* MoSeTe, sheet, -0.75% uniaxial strain in its plane, at right angles to a shortest lattice vector: DFT (PBE) (remark: doubtful) ionization energy 5.5 eV
* Ga2TeSe, nanosheet, uniaxial ε = +3% along the shortest lattice translation: DFT (PBEsol) (remark: doubtful) ionization energy 5.6 eV
* TiS2, sheet, on the lattice of TiSe2: HSE03 ionization energy 6.4 eV
* HfTe2I2, sheet: DFT (PBEsol) ionization energy 5.3 eV
* CdBi2Se4, nanosheet, with the lattice vectors of PbBi2Se4: revPBE+D3 ionization energy 5.9 eV
* PbZrBr6, nanosheet, biaxial in-plane strain ε = -3%: DFT (PBEsol) ionization energy 6.8 eV
* GeSb2Te4 (GST124), nanosheet: HSE06@PBE (remark: doubtful) ionization energy 5.3 eV
* AgBiCl4, nanosheet: r2SCAN meta-GGA ionization energy 6.5 eV
* SnGeS2Se2, sheet: DFT (PBE) (remark: doubtful) ionization energy 6.2 eV
* GeTaVS6, sheet: DFT-LDA ionization energy 5.8 eV
* GaP (gallium(III) phosphide), nanosheet: r2SCAN meta-GGA ionization energy 5.5 eV
* Sb4S3SeTe2, nanosheet, in-plane uniaxial ε = +1.2%, ⊥ shortest lattice translation: PBE+D3(BJ) (remark: doubtful) ionization energy 5.1 eV
* WTeSe, sheet: DFT (PBEsol) ionization energy 4.9 eV
* GeSb2SeTe3, nanosheet, uniaxial ε = +2% along the shortest lattice translation: DFT (PBE) (remark: doubtful) ionization energy 5.8 eV
* Mo2SSe3, nanosheet: DFT (PBEsol) (remark: doubtful) ionization energy 5.3 eV
* WMoS4, sheet: DFT (PBE) ionization energy 5.8 eV